First-principles data

Calculations on the band of the symmetric Ge-H stretch of GeH3 bonded to Ge (one mode per cell) at the reacting site after the step Ge2H6(g) → Ge2H5* + H* (at the two atoms of one dimer (bare Si and bare Ge)) on H/Si(001)-(2×1) (fully covered apart from the reacting sites) (2.4 nm² supercell) with DFT-PBEsol (remark: not checked against measurements; the product may have lower forms; rough, from few k-points) yield an in-plane IR intensity per cell (x + y) of 100 km/mol.
With DFT-r2SCAN, we obtain for migration of the Li interstitial in W2C (P-31m) a Bader charge of Li in the lowest-energy configuration of 0.76 e, a magnetic moment of Li in the lowest-energy state of 0 μB, a relaxation volume in the lowest-energy state of 6.6 Å³, a shortest Li-C distance in the lowest-energy state of 2.16 Å and a shortest Li-W distance in the lowest-energy state of 2.37 Å.
Calculations on interstitial H near the SiO2/Si(001) interface with 1.5% in-plane biaxial tension (distance to interface 1 = 1.2 Å, in a-SiO2, CN(Si) = 1 at q = +1, CN(H) = 1 at q = -1) with DFT-HSE06 (remark: one site in one model; includes a wider rearrangement of the stack; its rebonding leaves an atom further out short of a bond; the defect moves or rebonds away from this site; the H stays a proton, with its electrons on the stack's own atoms; not converged with the cell's size; its depth differs with its charge; this method missed its lab check) yield an effective correlation energy U (negative for negative-U behavior), charge state 0 of -0.50 eV.
With HSE06 on r²SCAN geometries, we obtain for an O atom (bonded to 1 In and 2 Ga; 3.77 Å from the defect) at interstitial H (charge -1; as a hydroxyl; nearest metals Ga at 2.5 Å, In at 2.6 Å, In at 2.7 Å, Zn at 2.8 Å and In at 2.8 Å) in amorphous In-Ga-Zn oxide (In:Ga:Zn = 3:1:1) (remark: such values missed their lab check; a learned potential made the glass; it may ionize in a larger cell; metals trap two of the electrons, and in HSE06 such forms are almost never as stable as charge +1) a ¹⁷O NMR quadrupolar coupling parameter C_Q of 4.11 MHz.
Calculations on HO2⁻ cleavage of the Si–N bond in SiH(OH)2–NHSiH3 (Si3N4 cluster model) in aqueous solution, without O–O bond scission (3 extra explicit H2O, [etchant] = 1 M, associative pathway) with ωB97M-V/C-PCM//B3LYP-D4 (remark: this method missed its lab check) yield a relative free energy of the product complex (PC) at 25 °C, with the sum of the isolated reactants set to zero of -30.8 kJ mol⁻¹.
Calculations on a C atom (bonded to O and 2 C, and to Mo of the surface; one of 2 alike) of intact adsorbed 2,2,6,6-tetramethyl-3,5-heptanedione (enol) on bare (110)-oriented molybdenum surface (adsorbate coverage of 0.65 per nm²) with r²SCAN ΔSCF on r²SCAN+rVV10 geometries (remark: its lab check passed, but had no case like this) yield an E_B(C 1s) (E_F = 0, calibrated to one experimental line) of 285.15 eV.
Calculations on H interstitial in 3:1:2 (In:Mg:Zn) amorphous In-Mg-Zn oxide (in charge state -1, bonded as H–O(In)3 with O–In distances 2.13, 2.32, 2.51 Å, next O 1.81 Å from H) with DFT-r2SCAN (remark: a learned potential made the glass; this method's wavenumbers just missed their lab check) yield a harmonic O-H stretching frequency of 3282 cm^-1, a bond length d(O-H) of 0.988 Å and a Q_B(H) of 0.61 e.
Calculations on RhCp(CO)2 adsorbed on Rh(100) with optB88-vdW//rev-vdW-DF2 (remark: the same calculation in rev-vdW-DF2 missed its lab check on binding energies; an adsorbate's ring lies on the surface, and has nearly left its metal) yield a harmonic free energy of adsorption at 10 Pa and 200 °C of -2.59 eV, a harmonic free energy of adsorption at 10 Pa and 300 °C of -2.28 eV and a harmonic free energy of adsorption at 10 Pa and 400 °C of -1.98 eV.
Calculations on gaseous W(NO) (name: nitrosyltungsten) with binary-encounter-Bethe (BEB) theory on G0W0 levels//ωB97X-D3(BJ) (remark: not checked against measurements; a ground state's spin is unsure; spin-contaminated) yield a total cross section for ionization by electron impact at 10 eV of 1.04 Å², a total cross section for ionization by electron impact at 12 eV of 2.23 Å², a total cross section for ionization by electron impact at 15 eV of 3.74 Å², a total cross section for ionization by electron impact at 20 eV of 5.97 Å², a total cross section for ionization by electron impact at 30 eV of 8.60 Å² and a total cross section for ionization by electron impact at 50 eV of 10.4 Å².
Calculations on a cluster of 3 manganese atoms on a bare (10-10)-oriented wurtzite ZnO substrate (lowest-lying isomer found, unreacted with the support) with rev-vdW-DF2 (remark: the same calculation in r2SCAN+rVV10 missed its lab check; rests on an intact structure that is metastable against reacting with the surface) yield a cohesive energy per atom of the adsorbed cluster, including its bonding to the surface, vs. free atoms (positive = bound) of 2.40 eV.
With PBEsol on r²SCAN+rVV10 geometries, we obtain for a capacitor at V = 0 (film: wurtzite ZnO (0001), both electrodes: ZrN (111) with Zr termination) (single-domain film of 8 cation layers, rocksalt ZrN strained to the film lattice) (remark: not checked against measurements; an interface reacted; sensitive to the k-mesh; a band edge is near the Fermi level in r2SCAN+rVV10, so carriers may spill into the film) an E_z in the film (+z along the out-of-plane polarization) of -0.2 MV/cm.
Calculations on an Au monomer at a close-packed step on Al(100) with RPBE (remark: the same calculation in r2SCAN+rVV10 missed its lab check on barriers) yield a terrace migration energy for hopping, upper terrace of 0.652 eV, a diffusion barrier for hopping along the lower step edge of 0.455 eV, a descent saddle-point energy for the hop mechanism, relative to the upper-edge adsorption site of 0.580 eV, an additional step-edge barrier for hopping down, taken as descent saddle energy minus terrace saddle energy of -0.040 eV, a downhill exchange barrier at the step, from the upper edge of 0.631 eV and a Schwoebel barrier for exchange at the step edge (descent saddle less terrace saddle) of 0.011 eV.
Calculations on the gas-phase protolysis InF3 + PH3 → In(PH2)F2 + HF with ωB97X-D3(BJ) yield a r(In–F) of the reacting bond in the first reactant of 1.92 Å, a first-reactant Mayer bond order for the In–F bond that undergoes reaction of 0.91, a Hirshfeld stockholder charge of the first reactant's indium atom of 0.99 e, a R_H–P (reacting bond in reactant 2) of 1.42 Å and a H-P Mayer BO (reacting bond, reactant 2) of 0.98.
Calculations on a near-interfacial O_i defect in the SiO2-on-4H-SiC(1-100) structure (0.0 Å from interface 2 inside 4H-SiC, 1 C + 1 Si bonds in charge state +1, 2 Si bonds in charge state -2) with DFT-r2SCAN (remark: one site in one model; the defect moves or rebonds away from this site; the same calculation in HSE06 missed its lab check) yield an E(0/-2) − E_V in terms of the 4H-SiC valence band edge of 2.18 eV.
With HSE06 ΔSCF on r²SCAN geometries, we obtain for Zr_{Al}-Ga_{Al} in corundum (Al2O3) (charge +1, atom: Ga with 6 O at 1.88 to 2.10 Å, part of the defect) (remark: such values missed their lab check, which had only other elements) a Ga 2p core-level shift with respect to Ga_Al in the 0 charge state of 0.53 eV.
Calculations on a free-standing 1.91 nm thick (110) film of ZrSi2 (Cmcm) (32 atomic layers, both faces Si-terminated and cut 0.37 Å above the next Si layer) with PBEsol + non-self-consistent spin-orbit coupling on rescaled r²SCAN geometries yield a density of states at the Fermi level of 0.254 states/(eV atom).
Calculations on V_{O}-Si_{Hf} in polar orthorhombic HfO2 (Pca21) (charge -3, spin 1/2, on the O site with 3 Hf at a mean 2.10 Å, about C1 symmetry, nucleus: O with 3 Hf at 2.04 to 2.10 Å, 2.89 Å from the atom with the most spin) with PBEsol on HSE06 geometries (remark: the electron may be partly the host's own) yield an isotropic part of the ¹⁷O hyperfine tensor of -5.85 MHz, an axial component of the ¹⁷O hyperfine tensor, (A∥ − A_iso)/2 of -3.46 MHz, a quadrupolar coupling constant χ of oxygen-17 of 1.65 MHz and a net spin within the atom's Voronoi cell of 0.037 electrons.
With DFT-HSE06, we obtain for interstitial vanadium in zincblende SiGe (an ordered alloy, charge 0, spin 1/2, about C3v symmetry, nucleus: V with 4 Si at 2.42 to 2.53 Å and 6 Ge at 2.78 to 2.85 Å, part of the defect and with the most spin) (remark: not checked against measurements; the ground state is unsure) a ⁵¹V quadrupolar coupling constant of -1.46 MHz and a nuclear quadrupole coupling asymmetry η of 0.00.
Calculations on Ga_{C} in 4H-SiC (4H phase, C h-site, charge state 0, spin moment 1 μ_B per defect, defect density 1e20 cm^-3, averaged over crystal directions) with HSE06 (partly with r²SCAN force constants) + T-matrix and Boltzmann transport (remark: the same calculation in r2SCAN missed its lab check; leaves out scattering by the defect's spin or reorientation; rough, as its electronic state depends on the k-points) yield a phonon thermal conductivity at 300 K with mean free paths limited to 20 nm by boundary scattering of 22.3 W/m·K, a phonon thermal conductivity at 300 K with mean free paths limited to 100 nm by boundary scattering of 41.2 W/m·K and a phonon thermal conductivity at 300 K with mean free paths limited to 1000 nm by boundary scattering of 61.2 W/m·K.
With RPBE//rev-vdW-DF2, we obtain for the reaction Ni(CH2CHCH2)(Cp)* → Ni(CH2CCH2)(Cp)* + H* on Si-terminated NiSi2(111) precovered with 5.2 I per nm² (1.15 nm² surface supercell) (remark: it binds differently on the clean surface; the clean surface's value is doubtful) a coverage-induced shift of the transition-state energy from its clean-surface value, both relative to the gas phase of 1.21 eV.
With RPBE, we obtain for Fe at the Cu/TiN coincidence phase boundary with (111) planes facing each other and Ti-terminated TiN (solute coverage 1 atom per 0.66 nm², 4:3 coincidence cell, 30° rotation, TiN strained -2.4% and -2.4%) (remark: the same calculation in r2SCAN missed its lab check; an idealized interface, with no sites tried inside the TiN; the conductor would break within itself first) a change in Griffith work of interfacial separation per solute atom (Rice-Wang, negative if embrittling), solute on the copper fracture surface of 0.36 eV.
With DFT-HSE06, we obtain for an O vacancy near the interface of amorphous HfO2 on amorphous In2O3 (3.7 Å into the amorphous In2O3 from interface 1, at a site bonded to 3 In, Fermi level at the VBM of amorphous In2O3, against O2 molecules) (remark: one site in one model; not checked against measurements) a formation energy (q = +1) of 1.29 eV and a formation energy (q = 0) of 2.97 eV.
With PBEsol on HSE06 geometries, we obtain for Si on N's site next to Si on N's site in beta-Si3N4 (P63/m) (charge -1, spin 1/2, on the N site with 3 Si at a mean 1.73 Å and the N site with 3 Si at a mean 1.73 Å, about C1 symmetry, nucleus: Si with 3 N at 1.73 Å and 1 Si at 2.19 Å, 3.81 Å from the atom with the most spin) (remark: this charge is never the stable one; the isotropic part lacks core polarization) a ²⁹Si a_iso of -41.1 MHz and an axial component b of the ²⁹Si hyperfine tensor (A∥ = a + 2b) of -1.55 MHz.
Calculations on Ga–Sb bond cleavage in GaCl2(H2O)-SbH2 (a cluster model of GaSb) by H3PO4 in aqueous solution (3 added explicit waters, c(etchant) = 1 mol/L, via initial addition of the new group to the metal) with LC-ωPBE-D3(BJ)/SMD//B3LYP-D4 (remark: this method missed its lab check; includes the metal's uptake of water; the metal may hold too few waters) yield a relative free energy of the product complex (PC) at 25 °C, with the sum of the isolated reactants set to zero of -4.6 kJ mol⁻¹.